Relaxed structures from a DFT study of Fe on Al's site in Al8SbAs7 (F-43m)

They can include metastable forms and reference structures, such as a clean host or a free molecule. Learned potentials proposed many of the starting structures, and made any amorphous part.

A periodic cell (Al31As28FeSb4, charge -2, net moment 3 μB), relaxed in HSE06:
64
Lattice="0 11.485 0 -11.485 0 0 0 0 11.485" pbc="T T T"
As -2.868 2.866 0
Sb -5.742 5.745 0.014
As -0.006 5.727 -0.001
As -8.62 8.618 0
Sb -11.413 0.073 0.061
Al -4.318 1.427 1.429
Al -7.271 4.215 1.446
Al -10.059 7.168 1.429
Al -1.458 10.028 1.434
Fe -9.942 1.544 1.544
Al -1.424 4.285 1.474
Al -4.246 7.24 1.49
Al -7.201 10.062 1.474
As -2.862 0.003 2.86
As -5.758 2.863 2.866
As -0.016 2.859 2.859
As -8.623 5.728 2.866
As -2.882 5.746 2.87
As -11.483 8.624 2.86
As -5.74 8.604 2.869
As -8.627 11.47 2.859
Al -7.266 1.441 4.225
Al -10.045 4.22 4.225
Al -1.486 7.237 4.24
Al -4.25 10 4.24
Al -1.42 1.474 4.285
Al -4.323 4.3 4.299
Al -7.187 7.163 4.299
Al -10.012 10.066 4.285
Sb -5.732 0.01 5.748
As 0 0.001 5.722
As -8.622 2.864 5.73
As -2.883 2.873 5.74
As -5.751 5.735 5.739
Sb -11.476 5.754 5.748
As -8.613 8.603 5.74
As -2.872 8.614 5.741
Al -10.06 1.426 7.172
Al -4.247 1.498 7.241
Al -1.49 4.246 7.23
Al -7.19 4.296 7.169
Al -9.988 7.24 7.241
Al -4.315 7.171 7.171
Al -7.24 9.996 7.23
Al -1.426 10.06 7.165
As -5.747 2.867 8.607
As -0.006 2.865 8.616
As -8.619 5.739 8.607
As -2.876 5.743 8.614
As -5.743 8.61 8.614
As -0.008 8.612 8.608
As -8.621 11.48 8.616
As -2.874 11.478 8.608
Al -1.468 1.441 10.023
Al -4.258 4.242 10
Al -7.244 7.228 10
Al -10.045 10.018 10.023
Al -7.203 1.462 10.066
Al -10.024 4.283 10.066
Al -1.429 7.168 10.057
Al -4.318 10.057 10.057
As -8.627 2.859 11.46
As -2.872 8.614 11.475
As -5.759 11.481 11.484

A periodic cell (Al31As28FeSb4, charge +2, net moment 3 μB), relaxed in DD-RSH-CAM:
64
Lattice="0 11.485 0 -11.485 0 0 0 0 11.485" pbc="T T T"
Sb -11.462 0.029 0.029
As -2.895 2.89 0.015
Sb -5.737 5.753 0.002
As -8.6 8.595 0.015
As -2.848 8.643 0.001
Al -4.325 1.428 1.429
Al -1.464 4.351 1.409
Al -10.063 7.165 1.429
Al -7.139 10.026 1.409
Al -7.246 4.245 1.461
Al -4.24 7.25 1.476
Al -1.489 10 1.54
Fe -9.898 1.592 1.601
As -2.885 0.018 2.877
As -5.745 2.881 2.853
As -0.11 2.879 2.888
As -8.609 5.746 2.853
As -2.891 5.747 2.877
As -11.471 8.604 2.878
As -5.743 8.599 2.877
As -8.61 11.38 2.888
Al -7.254 1.525 4.209
Al -9.965 4.236 4.209
Al -1.509 7.245 4.23
Al -4.245 9.981 4.23
Al -1.471 1.415 4.35
Al -4.328 4.314 4.31
Al -7.175 7.162 4.31
Al -10.075 10.019 4.35
As -0.003 0.003 5.746
As -2.888 2.882 5.741
As -5.743 5.746 5.74
Sb -0.018 5.742 5.746
As -8.608 8.602 5.74
Sb -5.748 11.471 5.746
As -8.621 2.87 5.753
As -2.871 8.618 5.767
Al -10.064 1.426 7.171
Al -4.248 1.525 7.243
Al -1.51 4.249 7.24
Al -7.168 4.322 7.167
Al -9.965 7.243 7.243
Al -4.319 7.171 7.176
Al -7.241 9.98 7.24
Al -1.424 10.067 7.175
As -8.595 0.028 8.601
As -11.462 2.895 8.6
As -5.749 2.882 8.608
As -8.608 5.74 8.607
As -2.865 5.766 8.617
As -5.724 8.624 8.617
As -0.007 8.636 8.639
As -2.854 11.483 8.639
Al -7.155 1.441 10.043
Al -1.486 1.579 9.987
Al -10.049 4.335 10.044
Al -4.256 4.268 9.972
Al -7.222 7.234 9.972
Al -9.912 10.003 9.987
Al -1.431 7.18 10.07
Al -4.31 10.059 10.069
As -8.617 2.873 11.419
As -5.743 0.006 11.48
As 0.001 5.746 11.48

A periodic cell (Al31As28FeSb4, net moment 5 μB), relaxed in DD-RSH-CAM:
64
Lattice="0 11.485 0 -11.485 0 0 0 0 11.485" pbc="T T T"
Sb -11.463 0.023 0.015
As -2.884 2.876 0.003
As -8.609 8.602 0.003
Al -4.32 1.427 1.429
Al -1.457 4.325 1.43
Al -10.059 7.166 1.429
Al -7.161 10.03 1.431
Al -7.246 4.24 1.466
Al -4.249 7.237 1.487
Al -1.486 10 1.499
Fe -9.94 1.546 1.563
As -2.88 0.004 2.871
As -5.753 2.867 2.86
As -0.077 2.883 2.884
As -8.619 5.733 2.86
As -2.886 5.744 2.872
As -11.483 8.606 2.871
As -5.742 8.6 2.872
As -8.603 11.409 2.884
Al -7.246 1.478 4.237
Al -10.009 4.24 4.237
Al -4.254 9.986 4.25
Al -1.459 1.43 4.325
Al -4.324 4.304 4.304
Al -7.183 7.162 4.304
Al -1.5 7.232 4.25
Al -10.056 10.027 4.325
Sb -5.74 -0.001 5.742
As -8.623 2.864 5.731
As -2.887 2.873 5.742
As -5.749 5.738 5.737
Sb -0.002 5.746 5.742
As -8.613 8.599 5.742
As -0.003 11.483 5.736
As -2.871 8.615 5.751
Al -10.059 1.428 7.168
Al -4.25 1.493 7.241
Al -7.183 4.303 7.164
Al -1.501 4.252 7.229
Al -9.993 7.236 7.241
Al -4.317 7.169 7.17
Al -7.235 9.986 7.229
Al -1.43 10.056 7.176
As -8.608 0.006 8.602
As -11.48 2.878 8.602
As -5.747 2.873 8.601
As -8.614 5.739 8.601
As -2.872 5.752 8.613
As -5.734 8.614 8.613
As -0.003 8.624 8.624
As -2.862 11.483 8.624
Al -7.167 1.434 10.037
Al -1.485 1.514 10.001
Al -10.052 4.319 10.037
Al -4.259 4.253 9.986
Al -7.234 7.227 9.986
Al -9.972 10.001 10.001
Al -1.433 7.175 10.057
Al -4.311 10.053 10.057
As -8.606 2.88 11.421
Sb -5.74 5.746 11.484
As -0.004 5.738 11.481
As -2.863 8.623 11.482
As -5.749 11.482 11.48

A periodic cell (Al31As28FeSb4, charge -1, net moment 4 μB), relaxed in DD-RSH-CAM:
64
Lattice="0 11.485 0 -11.485 0 0 0 0 11.485" pbc="T T T"
Sb -11.469 0.026 0.023
Sb -5.731 5.754 0.005
Al -4.319 1.426 1.425
Al -1.451 4.317 1.442
Al -10.057 7.169 1.426
Al -7.173 10.039 1.447
Al -7.241 4.242 1.455
Al -4.246 7.238 1.492
Al -1.479 10.005 1.456
Fe -9.96 1.548 1.568
As -2.871 0.002 2.86
As -5.75 2.866 2.863
As -0.092 2.917 2.914
As -8.619 5.732 2.863
As -2.885 5.746 2.873
As -11.481 8.617 2.861
As -5.739 8.6 2.87
As -8.568 11.419 2.902
Al -7.234 1.456 4.246
Al -10.026 4.243 4.242
Al -1.49 7.236 4.242
Al -4.25 9.993 4.243
Al -1.45 1.443 4.316
Al -4.324 4.303 4.304
Al -7.185 7.165 4.302
Al -10.034 10.047 4.303
As -8.621 2.862 5.729
As -2.888 2.872 5.743
As -5.754 5.736 5.74
Sb -11.483 5.753 5.747
As -8.618 8.601 5.741
As -2.871 8.614 5.744
As -11.482 11.483 5.732
Sb -5.726 0.001 5.752
Al -10.057 1.428 7.175
Al -4.248 1.494 7.24
Al -1.494 4.248 7.229
Al -7.188 4.298 7.169
Al -9.994 7.237 7.239
Al -4.317 7.17 7.17
Al -7.237 9.99 7.227
Al -1.429 10.056 7.172
As -5.743 2.869 8.602
As -0.003 2.87 8.611
As -8.62 5.74 8.604
As -2.875 5.745 8.612
As -5.742 8.61 8.613
As -0.004 8.614 8.611
As -8.616 11.478 8.611
As -2.875 11.481 8.608
Al -7.183 1.448 10.043
Al -1.478 1.46 10.004
Al -4.258 4.245 9.994
Al -10.036 4.298 10.05
Al -7.241 7.226 9.994
Al -10.026 10.012 10.011
Al -1.433 7.173 10.053
Al -4.314 10.053 10.053
As -8.58 2.895 11.427
As -2.871 2.864 11.48
As -0.002 5.734 11.476
As -8.619 8.615 11.48
As -2.877 8.61 11.476
As -5.755 11.48 11.476

A periodic cell (Al31As28FeSb4, charge +1, net moment 4 μB), relaxed in DD-RSH-CAM:
64
Lattice="0 11.485 0 -11.485 0 0 0 0 11.485" pbc="T T T"
Sb -11.479 0.007 0.007
As -2.896 2.887 0.009
As -8.599 8.59 0.009
Al -4.325 1.425 1.428
Al -1.469 4.344 1.425
Al -10.062 7.161 1.427
Al -7.142 10.018 1.425
Al -7.248 4.238 1.459
Al -4.248 7.238 1.487
Al -1.495 9.991 1.535
Fe -9.914 1.572 1.593
As -2.89 0.007 2.877
As -5.755 2.869 2.852
As -0.107 2.867 2.87
As -8.617 5.732 2.851
As -2.893 5.747 2.877
As -11.479 8.596 2.877
As -5.739 8.594 2.877
As -8.619 11.379 2.87
Al -7.251 1.498 4.225
Al -9.988 4.235 4.225
Al -1.471 1.418 4.338
Al -4.33 4.306 4.303
Al -7.18 7.156 4.304
Al -1.508 7.238 4.254
Al -10.069 10.015 4.338
Al -4.248 9.978 4.254
As -8.627 2.859 5.729
As -2.891 2.876 5.74
As -5.748 5.737 5.737
Sb -0.013 5.735 5.731
As -8.611 8.595 5.739
Sb -5.751 11.473 5.73
As -0.004 11.483 5.738
As -2.87 8.616 5.763
Al -10.061 1.425 7.165
Al -4.249 1.508 7.242
Al -7.18 4.306 7.158
Al -1.506 4.253 7.232
Al -9.978 7.237 7.242
Al -4.318 7.168 7.172
Al -7.234 9.98 7.231
Al -1.425 10.062 7.178
As -8.599 0.015 8.594
As -11.471 2.887 8.594
As -5.751 2.874 8.598
As -8.612 5.735 8.598
As -2.871 5.756 8.613
As -5.73 8.615 8.613
As -0.004 8.631 8.635
As -2.855 11.482 8.635
Al -7.16 1.433 10.037
Al -1.484 1.568 10.003
Al -10.053 4.327 10.037
Al -4.261 4.261 9.981
Al -7.226 7.225 9.981
Al -9.918 10.002 10.003
Al -1.433 7.173 10.063
Al -4.312 10.053 10.063
As -8.622 2.865 11.412
Sb -5.742 5.745 11.479
As -0.004 5.738 11.48
As -2.857 8.629 11.482
As -5.748 11.482 11.48

A periodic cell (Al31As28FeSb4, charge -3, net moment 2 μB), relaxed in DD-RSH-CAM:
64
Lattice="0 11.485 0 -11.485 0 0 0 0 11.485" pbc="T T T"
Sb -11.462 0.025 0.025
Sb -5.735 5.751 0.002
Al -4.314 1.432 1.423
Al -1.459 4.311 1.442
Al -10.055 7.172 1.423
Al -7.174 10.028 1.442
Al -7.256 4.229 1.453
Al -4.247 7.24 1.489
Al -1.488 9.998 1.451
Fe -9.948 1.539 1.583
As -2.868 0.005 2.857
As -5.744 2.871 2.86
As -0.086 2.921 2.906
As -8.615 5.741 2.859
As -2.885 5.748 2.868
As -11.48 8.62 2.857
As -5.739 8.602 2.868
As -8.565 11.403 2.905
Al -7.244 1.466 4.238
Al -10.02 4.241 4.237
Al -1.495 7.238 4.241
Al -4.248 9.99 4.242
Al -1.459 1.452 4.315
Al -4.318 4.294 4.309
Al -7.192 7.168 4.309
Al -10.034 10.029 4.315
As -0.001 0.001 5.728
As -8.621 2.865 5.723
As -2.889 2.871 5.742
As -5.75 5.737 5.741
As -8.615 8.598 5.742
As -2.865 8.62 5.737
Sb -5.729 0.008 5.756
Sb -11.477 5.757 5.756
Al -10.055 1.431 7.168
Al -1.505 4.234 7.23
Al -7.2 4.286 7.167
Al -4.31 7.176 7.163
Al -7.252 9.981 7.23
Al -1.44 10.046 7.169
Al -4.243 1.503 7.251
Al -9.983 7.243 7.25
As -8.617 0.006 8.61
As -11.481 2.869 8.61
As -5.748 2.874 8.604
As -8.613 5.738 8.604
As -2.872 5.751 8.607
As -5.736 8.613 8.607
As -0.006 8.618 8.61
As -2.868 11.48 8.61
Al -1.482 1.466 10.007
Al -4.248 4.236 9.992
Al -7.25 7.238 9.992
Al -10.02 10.005 10.008
Al -7.192 1.454 10.053
Al -10.034 4.293 10.054
Al -1.444 7.179 10.058
Al -4.307 10.041 10.058
As -8.593 2.893 11.431
As -2.865 2.869 11.483
As -0.004 5.739 11.477
As -8.617 8.622 11.483
As -2.876 8.609 11.478
As -5.746 11.482 11.476

A periodic cell (Al31As28FeSb4, charge -2, net moment 3 μB), relaxed in DD-RSH-CAM with forces of up to 0.12 eV/Å left:
64
Lattice="0 11.485 0 -11.485 0 0 0 0 11.485" pbc="T T T"
Sb -11.467 0.019 0.003
As -2.866 2.866 0.001
Sb -5.742 5.744 0.006
As -8.619 8.62 0.001
Al -4.312 1.433 1.436
Al -10.053 7.174 1.435
Fe -9.936 1.55 1.549
Al -7.258 4.228 1.469
Al -1.449 4.301 1.458
Al -4.246 7.24 1.496
Al -7.184 10.037 1.458
Al -1.483 10.003 1.463
As -2.866 0.006 2.861
As -5.751 2.865 2.866
As -0.066 2.908 2.912
As -8.621 5.736 2.866
As -2.882 5.744 2.869
As -11.48 8.62 2.861
As -5.742 8.604 2.869
As -8.579 11.42 2.912
Al -7.245 1.463 4.244
Al -10.023 4.241 4.244
Al -1.496 7.241 4.235
Al -4.246 9.99 4.235
Al -1.453 1.455 4.308
Al -4.316 4.295 4.296
Al -7.191 7.17 4.297
Al -10.032 10.033 4.308
As -8.619 2.867 5.732
As -2.888 2.873 5.738
As -5.749 5.737 5.739
As -8.614 8.599 5.738
As -2.871 8.615 5.737
As -0.006 11.481 5.735
Sb -5.729 0.003 5.756
Sb -11.483 5.757 5.755
Al -10.053 1.433 7.178
Al -4.24 1.504 7.248
Al -1.504 4.238 7.239
Al -7.195 4.291 7.178
Al -9.982 7.246 7.248
Al -4.308 7.178 7.18
Al -7.248 9.982 7.239
Al -1.443 10.043 7.181
As -8.62 0 8.611
As -5.741 2.873 8.6
As -0.001 2.866 8.612
As -8.613 5.745 8.6
As -2.875 5.747 8.615
As -5.739 8.611 8.615
As -0.006 8.611 8.606
As -2.875 11.48 8.606
Al -7.181 1.449 10.032
Al -1.491 1.467 9.995
Al -4.249 4.235 9.991
Al -10.037 4.305 10.032
Al -7.251 7.238 9.991
Al -1.443 7.181 10.047
Al -10.019 9.995 9.995
Al -4.306 10.044 10.047
As -8.583 2.903 11.4
As -0.006 5.736 11.478
As -2.876 8.61 11.477
As -5.75 11.48 11.478
